Relaxed structures from a DFT study of In on Hf's site near the interface of amorphous HfO2 on amorphous InGaZn4O7

They can include metastable forms and reference structures, such as a clean host or a free molecule. Learned potentials proposed many of the starting structures, and made any amorphous part.

A periodic cell (Ga22Hf79In23O314Zn88, charge -1), relaxed in HSE06:
526
Lattice="11 11 0 -11 11 0 0 0 26.5684" pbc="T T T"
O -6.611 8.622 0.145
O 4.384 8.622 0.161
O -0.045 7.11 0.56
O -0.043 18.117 0.556
O 2.946 6.489 0.663
O 2.946 17.494 0.659
In 1.47 2.514 0.839
In 1.454 13.512 0.84
O -4.212 8.961 0.895
O 6.775 8.968 0.916
O -1.282 9.494 0.873
O -1.284 20.5 0.883
Zn 0.176 10.775 1.037
Zn 0.166 21.785 1.046
Zn -3.658 7.089 1.095
Zn -3.659 18.099 1.104
O -4.838 5.538 1.32
O -4.836 16.546 1.328
Zn -8.151 8.376 1.427
Zn 2.845 8.373 1.44
Zn -5.085 12.778 1.402
Zn 5.903 12.786 1.407
O 1.301 4.472 1.465
O -9.152 9.962 1.546
O -5.845 10.97 1.52
O 5.149 10.978 1.523
O 1.302 15.475 1.464
O 1.843 9.954 1.589
In -3.009 10.504 1.562
In 7.988 10.506 1.567
O -0.132 1.585 2.021
Zn 4.418 6.038 1.966
O -0.134 12.579 2.018
Zn 4.414 17.03 1.958
Zn -0.829 7.923 2.178
Zn -7.681 11.069 2.17
Zn 3.313 11.073 2.182
Zn -0.825 18.924 2.179
O -3.175 12.415 2.312
O 7.821 12.423 2.298
Zn -5.459 9.147 2.463
Zn 5.534 9.155 2.488
O -8.375 12.875 2.469
O 2.62 12.88 2.471
O -5.58 14.204 2.597
O 5.404 14.214 2.59
O -2.108 4.112 2.692
Zn -4.088 4.363 2.701
O -2.102 15.114 2.688
Zn -4.081 15.364 2.698
Ga -1.695 2.353 2.765
O -2.566 7.232 2.778
Ga -1.693 13.354 2.762
O -2.563 18.237 2.782
O -6.758 7.816 2.868
O 4.239 7.815 2.882
Zn 1.484 5.173 3.206
Zn 1.481 16.171 3.209
O 3.464 5.426 3.62
O -3.955 9.943 3.562
O 7.049 9.953 3.574
O 3.461 16.431 3.62
Zn 0.991 1.85 3.714
O 0.119 6.493 3.67
Zn 0.991 12.851 3.716
In -7.257 14.212 3.721
In 3.739 14.215 3.728
O 0.119 17.496 3.67
O -0.741 9.16 3.917
O -0.735 20.162 3.924
O -7.025 10.589 4.028
O 3.984 10.591 4.033
In -1.956 5.696 4.12
In -1.951 16.696 4.12
O 1.736 3.531 4.438
Zn -2.793 8.651 4.397
Zn 8.214 8.655 4.401
Zn -5.22 11.219 4.379
Zn 5.785 11.228 4.394
O 1.735 14.532 4.444
O -1.037 1.876 4.503
O -1.029 12.88 4.5
O -3.912 4.881 4.624
Ga 3.644 7.066 4.584
O 2.193 8.344 4.606
O -3.905 15.88 4.621
Ga 3.65 18.076 4.569
O 2.194 19.342 4.606
Zn -0.859 10.939 4.704
Zn 10.142 10.936 4.724
Ga 0.404 7.944 4.773
Ga 0.405 18.941 4.779
O -5.987 13.075 5.036
O 5.018 13.082 5.041
O -9.731 11.304 5.1
O 1.268 11.3 5.1
Ga -8.272 10.031 5.179
Ga 2.731 10.032 5.177
Zn -4.64 14.367 5.478
Zn 6.363 14.372 5.496
O -2.726 7.189 5.663
O -5.953 7.392 5.711
O 5.052 7.389 5.715
O -2.717 18.191 5.664
Zn 1.042 4.683 5.911
O -0.963 4.957 5.859
Zn 1.041 15.676 5.926
O -0.961 15.955 5.859
Zn -1.436 3.06 6.094
Zn -4.478 6.147 6.087
O -2.099 10.439 6.1
O 8.911 10.428 6.124
Zn -1.435 14.059 6.092
Zn -4.469 17.147 6.081
O 2.359 6.081 6.297
O 2.348 17.073 6.321
O -4.989 10.854 6.379
O 6.014 10.86 6.39
O 0.072 7.937 6.572
O 0.073 18.933 6.579
Ga 1.184 1.349 6.651
Ga 1.182 12.343 6.654
O -3.235 13.43 6.729
O 7.768 13.429 6.741
Zn -5.655 8.992 6.763
Zn 5.363 8.989 6.765
Zn -6.334 12.308 6.762
Zn 4.671 12.321 6.772
O 0.459 2.991 6.926
O -7.704 9.514 6.891
O 3.303 9.5 6.885
Ga -3.318 11.522 6.929
Ga 7.691 11.517 6.94
O 0.454 13.983 6.939
O -5.647 15.514 6.879
O 5.355 15.517 6.896
In -1.546 6.567 7.314
Zn -0.827 9.577 7.338
In -1.539 17.567 7.317
O -8.151 12.134 7.405
O 2.853 12.124 7.393
Zn -0.812 20.567 7.375
Zn 3.708 5.308 7.484
Zn 1.996 7.658 7.548
Zn 3.702 16.3 7.499
Zn 1.972 18.638 7.576
O 0.125 0.294 7.724
O 0.123 11.288 7.729
O -3.381 5.544 7.991
O -3.375 16.542 7.976
O -4.679 8.352 8.372
O 6.353 8.355 8.371
In -4.434 14.676 8.41
In 6.575 14.674 8.43
Ga -8.344 10.462 8.473
Ga 2.679 10.453 8.467
O -5.763 13.027 8.497
O 5.237 13.034 8.514
Zn 0.648 3.898 8.717
O -0.341 5.568 8.729
O -1.632 8.396 8.714
O -3.287 11.27 8.735
O 7.707 11.268 8.747
Zn 0.651 14.883 8.736
O -0.332 16.559 8.725
O 1.481 9.076 8.843
O -1.6 19.392 8.759
O 1.46 20.086 8.848
O 2.612 4.154 8.894
O 3.513 6.904 8.858
O 2.615 15.148 8.906
O 3.488 17.896 8.881
Zn -7.68 13.362 9.207
Zn 3.323 13.359 9.23
Ga 0.247 0.935 9.453
Zn -6.384 8.361 9.498
Zn 4.651 8.358 9.494
Ga 0.282 11.912 9.463
In -4.275 6.465 9.62
O -6.817 10.26 9.6
O 4.226 10.257 9.573
Zn -5.271 11.54 9.608
Zn 5.782 11.523 9.574
In -4.258 17.473 9.604
O -0.291 2.608 9.829
In -3.32 9.346 9.784
In 7.719 9.35 9.812
O -8.953 11.785 9.83
O 2.084 11.765 9.823
O -0.214 13.584 9.886
O -5.642 15.909 10.01
O 5.347 15.899 10.025
In -0.104 8.912 10.226
In -0.062 19.954 10.307
In 3.318 5.512 10.442
O -0.842 10.845 10.38
O 10.111 10.888 10.384
Zn -2.754 12.372 10.376
Zn 8.265 12.374 10.438
O -3.638 14.142 10.364
O 7.367 14.138 10.402
Ga -0.739 5.913 10.461
In 3.302 16.495 10.462
Ga -0.728 16.931 10.451
O -2.584 6.119 10.875
O -4.951 7.984 10.875
O 6.093 7.994 10.878
O -2.568 17.141 10.864
O 0.501 7.138 11.039
O -6.939 13.112 11.047
O -4.094 10.98 11.061
O 6.925 10.998 11.088
O 4.039 13.125 11.075
O 0.53 18.121 11.059
Zn -5.425 14.36 11.358
Zn 5.568 14.35 11.363
O -2.099 8.861 11.458
In -7.69 11.014 11.537
In 3.401 11.017 11.512
O -2.052 19.88 11.495
Zn -2.573 15.287 11.593
Zn -2.597 4.285 11.664
O -0.591 4.577 11.732
O -0.573 15.567 11.709
Zn -0.23 2.657 11.789
O -9.427 9.843 11.916
O 1.673 9.851 11.913
Zn -0.197 13.635 11.856
O 3.725 6.943 12.032
O 2.288 4.646 12.06
Zn 2.068 7.983 12.078
O 2.294 15.59 12.093
O 3.703 17.921 12.064
Zn 2.079 19.01 12.129
Zn -1.611 10.626 12.2
Zn 9.42 10.643 12.243
O -1.922 12.622 12.182
O 9.088 12.628 12.291
Zn -8.267 13.723 12.4
Zn -2.719 7.386 12.542
O 4.743 9.775 12.545
Zn 2.742 13.648 12.524
Zn -2.742 18.413 12.543
Ga -5.847 7.964 12.597
Ga 5.157 7.987 12.595
O -6.308 9.756 12.551
Zn -4.644 10.769 12.908
Zn 6.382 10.804 12.948
O 1.016 1.894 13.016
Zn 0.58 16.556 12.998
Zn 0.509 5.527 13.089
O 5.161 15.035 13.146
O -5.875 15.067 13.129
O 0.967 12.846 13.222
O -4.475 7.025 13.441
O 6.508 7.042 13.455
O -7.338 11.957 13.467
O 3.739 11.962 13.467
O -2.848 15.109 13.5
O -2.82 4.122 13.586
Zn 3.481 5.185 13.585
Zn 1.048 10.827 13.568
O -4.548 12.651 13.606
Zn 3.519 16.133 13.586
O 1.404 7.215 13.701
Zn -9.967 10.95 13.725
Ga -2.818 13.275 13.714
O 1.378 18.225 13.738
O -0.771 9.972 13.799
O 6.552 12.636 13.77
O -1.437 6.666 13.852
Ga 8.277 13.294 13.863
O -1.478 17.724 13.863
O -0.797 21.032 13.886
Zn -4.523 16.082 14.004
Zn -4.519 5.066 14.059
Zn -0.26 8.145 14.325
O -3.838 9.601 14.265
O 7.174 9.601 14.278
Zn -0.277 19.175 14.322
O 2.975 3.262 14.393
O 3.011 14.22 14.465
Zn -6.908 10.317 14.633
Hf -6.2 13.26 14.634
O 0.001 15.478 14.626
O -0.049 4.336 14.677
O -6.476 8.287 14.706
O 4.473 8.312 14.694
Zn 4.032 10.326 14.652
Hf 4.842 13.275 14.703
O -8.829 9.822 14.909
O -1.882 12.365 14.948
Hf 1.172 2.781 15.033
O 2.074 9.954 15.001
Hf 1.111 13.962 15.127
O 9.285 12.536 15.186
Hf -2.229 10.303 15.336
O 3.16 16.875 15.345
Hf -1.696 5.331 15.4
O 3.103 5.85 15.4
Hf 2.517 7.788 15.402
Hf 8.725 10.337 15.386
Hf -1.729 16.358 15.366
Hf 2.555 18.805 15.378
Hf 6.486 7.843 15.546
Hf -4.487 7.866 15.521
O -3.73 16.883 15.637
O 0.958 0.961 15.663
O -3.71 5.931 15.655
O -6.117 11.731 15.978
O 4.795 11.736 16.032
O -5.829 14.805 15.961
O 5.237 14.853 15.976
O 0.598 7.718 16.103
O -2.511 8.328 16.088
O -2.671 14.737 16.149
O 0.638 18.952 16.139
O -2.542 19.354 16.121
O -2.738 3.802 16.258
O 0.135 12.879 16.399
O -0.646 9.972 16.505
O 7.552 11.473 16.578
O -0.746 21.013 16.611
O -3.279 11.369 16.693
O 1.919 3.406 16.837
Hf -9.695 10.339 16.894
O 1.968 14.627 16.856
O -5.682 6.55 16.997
O 5.311 6.569 16.953
O -5.099 9.101 17.01
O 5.878 9.108 17.011
Hf -1.96 13.026 17.035
Hf 3.486 4.735 17.073
In 1.381 10.313 17.056
Hf 3.54 15.854 17.069
O -1.184 17.073 17.146
O -1.222 6.047 17.217
O 2.893 8.676 17.204
O -8.106 8.809 17.168
Hf 8.774 13.084 17.215
Hf -4.347 4.702 17.405
Hf -0.889 8.083 17.438
Hf -4.314 15.536 17.362
Hf -0.889 19.066 17.474
Hf -5.061 11.083 17.686
Hf 5.851 11.081 17.686
O 2.114 11.89 18.032
O -0.718 3.526 18.08
O -9.031 11.744 18.098
Hf 4.487 7.906 18.19
Hf -6.529 7.975 18.175
O -3.637 13.718 18.219
O -0.771 14.584 18.163
O -0.838 1.04 18.303
O 7.266 13.845 18.315
O 3.041 6.194 18.392
Hf 0.921 13.38 18.414
O 3.009 17.295 18.369
Hf 0.941 2.352 18.54
O -0.929 12.011 18.481
O -6.072 15.188 18.453
O 4.913 15.246 18.48
O 0.341 20.425 18.64
O 0.243 9.374 18.71
O -3.353 16.698 18.69
O -3.343 5.809 18.802
O -2.278 8.62 18.912
O -6.294 9.918 18.923
O -2.234 19.668 18.936
O 4.716 9.883 18.954
O 7.478 11.258 19.035
Hf -1.438 5.118 19.222
O -3.617 11.125 19.158
O -5.879 12.502 19.214
O 5.109 12.491 19.222
Hf -1.488 16.105 19.223
O 2.311 3.78 19.314
O 2.275 14.807 19.343
O 0.346 6.841 19.397
O 0.318 17.899 19.36
Hf -1.688 10.57 19.622
Hf 9.362 10.621 19.571
O -5.39 7.445 19.826
O 5.661 7.439 19.853
Hf 1.868 5.665 20.126
Hf -6.801 14.223 20.09
Hf 4.154 14.23 20.07
Hf 1.827 16.675 20.126
Hf -3.799 12.955 20.244
Hf -3.355 7.662 20.291
Hf 7.181 12.973 20.314
O -2.366 3.625 20.381
Hf 7.662 7.758 20.355
Hf 1.046 8.743 20.412
O -2.397 14.617 20.405
Hf 1.052 19.762 20.38
O 0.606 1.984 20.525
O 2.365 10.312 20.526
Hf -6.643 10.968 20.546
Hf 4.33 10.961 20.548
O 0.594 12.998 20.505
O -8.611 10.309 20.566
O 2.754 7.568 20.672
O 2.717 18.581 20.698
O -0.073 4.656 20.765
O 8.964 12.118 20.849
O -0.101 15.713 20.773
O -2.01 6.397 20.942
O -2.085 12.088 20.917
O -2.068 17.415 20.951
O -0.143 10.32 21.095
O -5.087 14.385 21.108
O 5.876 14.399 21.109
O -0.14 21.33 21.06
O 3.617 5.01 21.219
O -7.673 12.66 21.161
O 3.323 12.658 21.167
O 3.604 16.044 21.196
O -2.659 9.471 21.332
O 8.343 9.524 21.303
O 6.134 11.514 21.44
O -4.882 11.535 21.475
Hf -1.009 2.728 21.577
Hf -1.019 13.705 21.559
Hf -6.325 7.355 21.665
Hf 4.689 7.368 21.681
Hf -9.423 11.709 21.828
Hf 1.547 11.727 21.785
O -6.297 9.427 21.872
O 4.689 9.441 21.891
O -0.055 7.959 22.099
O -0.062 18.973 22.077
O -4.314 7.963 22.166
O 6.69 8.012 22.201
O 1.411 5.921 22.331
O 1.402 16.926 22.331
Hf -0.776 5.878 22.471
Hf -0.788 16.874 22.465
O -5.262 5.867 22.667
O 5.776 5.885 22.666
Hf -4.431 10.034 22.713
O -3.128 13.531 22.746
O 7.853 13.518 22.677
Hf 6.542 10.064 22.755
Hf -1.147 9.844 22.863
Hf -1.127 20.858 22.859
O -0.158 1.148 22.951
O 1.751 3.263 22.976
O -9.39 9.722 22.999
O 1.656 9.69 22.986
O -0.156 12.156 22.953
O 1.774 14.287 22.992
Hf -4.445 15.048 22.965
Hf 6.541 15.052 22.959
Hf 2.994 15.709 23.148
O -0.698 3.922 23.214
Hf 2.976 4.682 23.159
O -0.689 14.915 23.199
O -2.724 5.478 23.431
O 3.576 7.255 23.376
O 3.566 18.258 23.369
Hf 1.537 18.707 23.446
Hf 1.544 7.696 23.47
O -2.71 16.48 23.456
O -2.74 10.856 23.594
O 8.267 10.873 23.575
O -6.366 14.476 23.636
O 4.634 14.474 23.639
O -2.174 8.246 23.807
O -8.63 11.988 23.769
O 2.355 11.995 23.751
O -2.167 19.262 23.8
Hf -3.902 7.061 24.093
Hf -3.895 18.067 24.103
O 5.722 11.572 24.232
O -5.282 11.584 24.26
Hf 0.541 2.474 24.481
O -0.029 6.705 24.5
O -4.968 8.876 24.506
O 6.024 8.875 24.531
Hf 0.548 13.477 24.469
O -0.021 17.721 24.492
O -0.21 9.643 24.732
Hf -3.232 12.511 24.655
Hf 7.758 12.506 24.658
O -0.224 20.67 24.747
Hf 4.038 12.881 24.842
Zn -1.865 4.135 24.9
O 2.474 5.676 24.879
Hf -6.94 12.877 24.852
Zn -1.86 15.122 24.89
O 2.483 16.667 24.883
Hf -9.167 10.436 24.979
Hf 1.834 10.433 24.951
O -3.826 14.579 24.99
O 7.181 14.572 24.965
O -1.46 2.091 25.114
O -1.45 13.09 25.128
O -5.409 6.121 25.27
O 5.595 6.126 25.276
O 2.161 8.421 25.278
O 2.157 19.422 25.263
Hf -7.091 7.175 25.472
Hf 3.913 7.175 25.482
O 2.391 2.899 25.588
Hf -1.151 8.078 25.645
O 2.397 13.885 25.603
Hf -1.145 19.088 25.642
O -0.014 4.099 25.748
O 3.652 11.015 25.739
O -0.004 15.102 25.741
O -7.349 11.02 25.76
O -2.803 6.965 25.911
O -2.805 17.995 25.918
O 0.821 0.877 26.049
O 0.827 11.862 26.043
Hf -5.446 10.186 26.056
Hf 5.544 10.183 26.073
O -3.74 11.406 26.34
O 7.265 11.395 26.324
Zn -5.102 15.4 26.263
Zn 5.896 15.394 26.251
Hf 1.09 5.639 26.398
O -5.916 13.607 26.384
O 5.106 13.59 26.361
Hf 1.092 16.642 26.395
